Simulation summary

formula & space group & system & functional & result \\
\hline
BaPdInSn₂ & - & (100)-oriented film, about 10 Å thick (on the ordered crystal's own axes) & HSE06 & calculated band gap 0.00 eV \\
K₂AgVCl₆ & P3̄m1 & neutral point defect Ag(K), 30-atom cell & HSE06 & net spin moment of the cell 6 μB; largest spin moment on one atom 1.842 μB \\
Ti₈Al₂C₃N₃ & P3̄m1 & - & HSE06 & bulk modulus 203 GPa \\
MgZn2S2Te & Imm2 & (100) surface, 8.0 Å film & LDA & ionization energy 5.49 eV \\
LaRu2B2 & Fddd & (010) surface, 9.1 Å film & PBEsol & calculated band gap 0.00 eV \\
LuHOSe & P2₁/m & (100)-oriented surface, 10.1 Å film & PBEsol & electron affinity 2.99 eV \\
Ba2GaSn6 & Fm-3m & (110) surface, 14.4 Å film & r²SCAN & work function 3.40 eV \\
ScCu₂O₄ & I4₁/a & neutral point defect Vac(Cu), 28-atom cell & r²SCAN & mean outward shift of the defect site's first shell of neighbours 0.199 Å; largest shift of a host atom 0.219 Å \\
MgY₈S₄ & C2/m & neutral point defect Cᵢ, 26-atom cell & HISS & density of states within about 0.4 eV of the Fermi level 0.478 states/eV per atom \\
WAlO₄ & C2/m & point defect Sc(W), 1 in 6 & PBEsol & substitution energy -2.50 eV \\
Mg3Zn8Sn & P3m1 & neutral Zn vacancy (site 3 of 4), 36-atom cell & HSE06 & density of states within about 0.4 eV of the Fermi level 0.278 states/eV per atom \\
Sc₂W₂C₃ & C2/m & (001)-oriented surface, 5.2 Å film & r²SCAN & surface energy 2.31 J/m² \\